SiH3SiH2SiH2 adsorbed on Ru/Si-terminated CsCl-type RuSi(110) precovered with 3.1 PF3 per nm², supercell area of 0.97 nm²
functional: rev-vdW-DF2
remark: an adsorbate has partly split
shortest bond from adsorbate Si to surface Ru: 2.41 Å
shortest bond from adsorbate Si to surface Si: 2.52 Å
shortest bond from adsorbate H to surface Ru: 1.73 Å
longest Si-H bond length within the adsorbate: 1.69 Å
longest Si-Si bond length within the adsorbate: 2.83 Å